Within r²SCAN, Mn2WTi [P4/mmm] is found to have a principal component of the electric field gradient at the titanium site of 0.52 ×10²¹ V/m², an EFG asymmetry parameter η at the Ti site of 0.00, a magnitude of the Ti quadrupole coupling constant of 3.10 MHz, a Ti NQR frequency ν_NQR (highest line) of 0.664 MHz, a principal component of the electric field gradient at the tungsten site of -2.18 ×10²¹ V/m² and an EFG asymmetry parameter η at the W site of 0.00.

ZnErCsSe3 [Cmcm] was studied in r²SCAN+rVV10, where its principal component of the electric field gradient at the cesium site equals 6.06 ×10²¹ V/m², its EFG asymmetry parameter η at the Cs site equals 0.41, its magnitude of the Cs quadrupole coupling constant equals 0.503 MHz, its Cs NQR frequency ν_NQR (highest line) equals 0.106 MHz, its principal component of the electric field gradient at the zinc site equals -3.68 ×10²¹ V/m² and its EFG asymmetry parameter η at the Zn site equals 0.20.

Within r²SCAN+rVV10, TaHI6 [P-1] is found to have a principal component of the electric field gradient at the tantalum site of 21.9 ×10²¹ V/m², an EFG asymmetry parameter η at the Ta site of 0.08, a magnitude of the Ta quadrupole coupling constant of 1681 MHz, a Ta NQR frequency ν_NQR (highest line) of 360 MHz, a principal component of the electric field gradient at the hydrogen site of 0.48 ×10²¹ V/m² and an EFG asymmetry parameter η at the H site of 0.18.

ZrCuGeAs [P4/nmm] was studied in r²SCAN, where its principal component of the electric field gradient at the zirconium site equals 1.15 ×10²¹ V/m², its EFG asymmetry parameter η at the Zr site equals 0.00, its magnitude of the Zr quadrupole coupling constant equals 4.89 MHz, its Zr NQR frequency ν_NQR (highest line) equals 1.47 MHz, its principal component of the electric field gradient at the copper site equals 1.35 ×10²¹ V/m² and its EFG asymmetry parameter η at the Cu site equals 0.00.

Within r²SCAN, CaMg2Zn2Ga2 [R-3m] is found to have a principal component of the electric field gradient at the gallium site of 2.37 ×10²¹ V/m², an EFG asymmetry parameter η at the Ga site of 0.00, a magnitude of the Ga quadrupole coupling constant of 9.80 MHz and a Ga NQR frequency ν_NQR (highest line) of 4.90 MHz.

Ba4InO [I41/a] was studied in r²SCAN, where its principal component of the electric field gradient at the barium site equals -17.8 ×10²¹ V/m², its EFG asymmetry parameter η at the Ba site equals 0.93, its magnitude of the Ba quadrupole coupling constant equals 101 MHz, its Ba NQR frequency ν_NQR (highest line) equals 57.5 MHz, its principal component of the electric field gradient at the indium site equals -11.8 ×10²¹ V/m² and its EFG asymmetry parameter η at the In site equals 0.00.

Within r²SCAN, ZnPt3Sc3 [Cmcm] is found to have a principal component of the electric field gradient at the zinc site of 11.5 ×10²¹ V/m², an EFG asymmetry parameter η at the Zn site of 0.47, a magnitude of the Zn quadrupole coupling constant of 34.0 MHz and a Zn NQR frequency ν_NQR (highest line) of 9.81 MHz.

Within r²SCAN+rVV10, HfCs4Te4 [I-42m] is found to have a principal component of the electric field gradient at the cesium site of 4.53 ×10²¹ V/m², an EFG asymmetry parameter η at the Cs site of 0.06, a magnitude of the Cs quadrupole coupling constant of 0.376 MHz, a Cs NQR frequency ν_NQR (highest line) of 0.080 MHz, a principal component of the electric field gradient at the hafnium site of -0.74 ×10²¹ V/m² and an EFG asymmetry parameter η at the Hf site of 0.00.

ordered Mg0.5Cd0.5Te [P-4m2] was studied in r²SCAN+rVV10, where its principal component of the electric field gradient at the magnesium site equals 0.111 ×10²¹ V/m², its EFG asymmetry parameter η at the Mg site equals 0.00, its magnitude of the Mg quadrupole coupling constant equals 0.535 MHz, its Mg NQR frequency ν_NQR (highest line) equals 0.160 MHz, its principal component of the electric field gradient at the cadmium site equals -0.37 ×10²¹ V/m² and its EFG asymmetry parameter η at the Cd site equals 0.00.

Within r²SCAN, InZn3Au4Y2 [P-4m2] is found to have a principal component of the electric field gradient at the yttrium site of 4.66 ×10²¹ V/m², an EFG asymmetry parameter η at the Y site of 0.11, a principal component of the electric field gradient at the indium site of -7.65 ×10²¹ V/m², an EFG asymmetry parameter η at the In site of 0.00, a magnitude of the In quadrupole coupling constant of 143 MHz and an In NQR frequency ν_NQR (highest line) of 23.8 MHz.

Within r²SCAN+rVV10, Sr3TaP4 [Pnma] is found to have a principal component of the electric field gradient at the tantalum site of 14.1 ×10²¹ V/m², an EFG asymmetry parameter η at the Ta site of 0.61, a magnitude of the Ta quadrupole coupling constant of 1082 MHz and a Ta NQR frequency ν_NQR (highest line) of 223 MHz.

Cu4La3Si4 [Immm] was studied in r²SCAN, where its principal component of the electric field gradient at the copper site equals -2.28 ×10²¹ V/m², its EFG asymmetry parameter η at the Cu site equals 0.39, its magnitude of the Cu quadrupole coupling constant equals 12.1 MHz and its Cu NQR frequency ν_NQR (highest line) equals 6.21 MHz.